Computed values

amorphous-phase In₂O₃, O atom (bonded to 4 In; 2.70 Å from the defect) at an O vacancy holding two H (charge +2; as one H on metal and a hydroxyl; the missing O was bonded to 4 In; nearest metals In at 2.1 Å, In at 2.5 Å, In at 2.8 Å, In at 2.9 Å and In at 3.5 Å)
functional: LAK on r²SCAN geometries
remark: such values missed their lab check; a learned potential made the glass
¹⁷O quadrupole coupling C_Q (eQV_zz/h): -2.25 MHz

amorphous SiO₂ with a surface OH density of 4.1 nm⁻², surface O atom (bonded to Si, and to Sn of the adsorbate; 0.4 Å below the adsorbate-free surface's top heavy atom; one of 3 alike) beside the adsorbed product of the step O-H* + (O)2Sn(NMe2)2* → (O)3Sn(NMe2)* + HNMe2 (earlier: Sn(NMe2)4 binds at O-H and loses NMe2 as HNMe2, then the grafted group loses NMe2 as HNMe2 to another O-H), areal coverage of 0.69 per square nanometer
functional: r²SCAN on r²SCAN+rVV10 geometries
remark: one small patch, and a learned potential made the glass; the surface is metastable, as it has a lower form; the product may have lower forms
Q_Bader of O (ground state): -1.44 e
O Bader charge (core-hole state, incl. hole charge): -0.83 e
max–min spread in initial-state O 1s chemical shifts among like atoms: 0.23 eV

gaseous GaI, name: gallium monoiodide
functional: r²SCAN-D4//ωB97X-D3(BJ)
remark: not checked against measurements; the ion may have a lower form
IP_ad: 9.05 eV

the Σ9 (111)/(-1-15)[1-10] asymmetric tilt grain boundary in fluorite CoSi2
functional: r2SCAN
remark: not checked against measurements
specific grain boundary energy: 1.015 J/m²
interface excess volume per area: 0.25 Å